Within DFT-r2SCAN, Ba2RuCuGa6 in R-3m is found to have a L* value of 79, a CIELAB a* of -2, a CIE b* of 2 and a C* value in CIELAB color space of 2.
Ca3Cu2Zn7 in R-3m was studied in DFT-r2SCAN, where its L* value equals 91, its CIELAB a* equals -1, its CIE b* equals 9 and its C* value in CIELAB color space equals 9.
Within DFT-r2SCAN, Y8SiSe3S4 in R-3m is found to have a L* value of 60, a CIELAB a* of 2, a CIE b* of 10 and a C* value in CIELAB color space of 11.
Rh2SiAs in Pmc2_1 was studied in DFT-r2SCAN, where its L* value equals 75, its CIELAB a* equals -2, its CIE b* equals 1 and its C* value in CIELAB color space equals 3.
CaCuBN in P4/nmm was studied in DFT-r2SCAN, where its L* value equals 68, its CIELAB a* equals 4, its CIE b* equals 26 and its C* value in CIELAB color space equals 26.
Ni4Cu3Ga2 in P-3m1 was studied in DFT-r2SCAN, where its L* value equals 80, its CIELAB a* equals 1, its CIE b* equals 8 and its C* value in CIELAB color space equals 8.
Within DFT-r2SCAN, Sc3Ag2In in P4/mmm is found to have a L* value of 74, a CIELAB a* of 2, a CIE b* of 6 and a C* value in CIELAB color space of 6.
NbV3Ru2 in Cmmm was studied in DFT-r2SCAN, where its L* value equals 84, its CIELAB a* equals 0.00, its CIE b* equals 0.00 and its C* value in CIELAB color space equals 0.00.